DFT results

r²SCAN on HSE06 geometries predicts that the Be<sub>Al</sub>-H<sub>i</sub> complex in wurtzite aluminium nitride (space group P6<sub>3</sub>mc) (charge -1, spin 1/2, about Cs symmetry, nucleus: Al with 4 N at 1.90 to 1.92 Å and 1 H at 1.94 Å, 1.94 Å from the atom with the most spin, mean of 2 alike) (remark: this charge is never the stable one; the isotropic part lacks core polarization) has an isotropic ²⁷Al HFCC of -13.8 MHz and a ²⁷Al anisotropic hyperfine constant b (A∥ = a + 2b) of 1.59 MHz.